Simulation summary

r2SCAN predicts that Sc2IrO6 (P42/mnm) (remark: without LO-TO splitting) has a top zone-centre optical mode of 783 1/cm.
r2SCAN predicts that Cu2As (P4/nmm) (remark: without LO-TO splitting) has a top zone-centre optical mode of 231 1/cm.